bare Mo(110), reacted HF (split into F (on Mo) and H (on Mo)), coverage 0.89 per nm² | r²SCAN on r²SCAN+rVV10 geometries (remark: other products may be lower) | work function after adsorption: 4.65 eV
Ru(0001) slab with H adatoms in threefold fcc sites at full monolayer coverage, adsorbed atomic F, surface coverage 0.99 nm⁻² | r²SCAN on r²SCAN+rVV10 geometries (remark: at best metastable, as a reacted form is lower) | work function after adsorption: 5.51 eV